According to DFT-HSE06, TiCdNa2F8 (Cmmm, No. 65) has a computed minimum direct energy gap of 5.60 eV and a computed band-gap energy (incl. SOC) of 5.49 eV.
At the DFT-HSE06 level, LaSrLiF6 (P3, No. 143) shows a computed minimum direct energy gap of 9.73 eV and a computed band-gap energy (incl. SOC) of 9.66 eV.
At the DFT-HSE06 level, C11H10N2 (P-1) shows a computed minimum direct energy gap of 4.37 eV and a computed band-gap energy (incl. SOC) of 4.37 eV.
At the DFT-HSE06 level, ULaRbS4 (Imma, No. 74) shows a computed minimum direct energy gap of 2.57 eV.
According to DFT-r2SCAN, Na6SeO6 (R-3, No. 148) has a computed minimum direct energy gap of 2.03 eV.
At the DFT-r2SCAN level, RhCuS2 (R-3m, No. 166) shows a computed minimum direct energy gap of 1.23 eV.
At the DFT-HSE06 level, H5IO6 (P21/c) shows a computed minimum direct energy gap of 4.75 eV, a computed band-gap energy (incl. SOC) of 4.69 eV and a computed minimum vertical band gap in the presence of SOC of 4.76 eV.
At the DFT-HSE06 level, C13H21BrN2O (P-1) shows a computed minimum direct energy gap of 4.67 eV and a computed band-gap energy (incl. SOC) of 4.56 eV.
According to GW (G₀W₀@r2SCAN), SrSnS3 (Pnma) has a computed minimum direct energy gap of 2.13 eV, a VBM quasiparticle weight Z of 0.75, a QP renormalization factor Z_CBM of 0.78, a computed band-gap energy (incl. SOC) of 1.84 eV and a computed minimum vertical band gap in the presence of SOC of 2.13 eV.
At the DFT-HSE06 level, C6H20CuNiO16 (P-1, No. 2) shows a computed minimum direct energy gap of 4.74 eV.
According to DFT-HSE06, SnCrInF6 (P3m1, No. 156) has a computed minimum direct energy gap of 3.50 eV and a computed band-gap energy (incl. SOC) of 3.48 eV.
At the DFT-r2SCAN level, IrMnLiO6 (C2, No. 5) shows a computed minimum direct energy gap of 0.23 eV and a computed band-gap energy (incl. SOC) of 0.00 eV.